Simulation summary

- CNi₂SiTa₃ in Fd3̄m, cubic, temperature: 1600: PET-MAD linear thermal expansivity α averaged over 300–1600 K in MD with a foundation potential 8.6 ppm/K, max-to-min spread Δα of the unit-cell axial expansivities between 300 and 1600 K in MD simulations using a universal potential 0.0 ppm/K
- B₄Nb₃ in Immm, orthorhombic, temperature: 1600: PET-MAD linear thermal expansivity α averaged over 300–1600 K in MD with a foundation potential 8.4 ppm/K, max-to-min spread Δα of the unit-cell axial expansivities between 300 and 1600 K in MD simulations using a universal potential 3.2 ppm/K
- B₄CoNp in Pbam, orthorhombic, temperature: 1600: PET-OMat, by classical dynamics linear thermal expansivity α averaged over 300–1600 K in MD with a foundation potential 10.9 ppm/K
- Al₃FeO₆ in R3, rhombohedral, temperature: 1600: PET-OMat, by classical dynamics linear thermal expansivity α averaged over 300–1600 K in MD with a foundation potential 11.8 ppm/K